Simulation summary

HfNbPt2Ge2 [Pmn21, no. 31] / DFT (PBEsol) / volume: 16.1 Å³/atom
Y3BiMo4N12 [C2] / DFT (r2SCAN) / mean distance from Y to its 6 nearest neighbours: 2.416 Å / mean distance from Bi to its 6 nearest neighbours: 2.429 Å
CaNiPN, film with its surfaces parallel to the (100) planes, around 7 Å in thickness, indices relative to the ordered structure's axes / DFT (r2SCAN) / work function: 3.26 eV
Ti2W5 [R-3m, no. 166] / MACE-MPA-0 (machine-learned potential) / formation energy: -0.08 eV/atom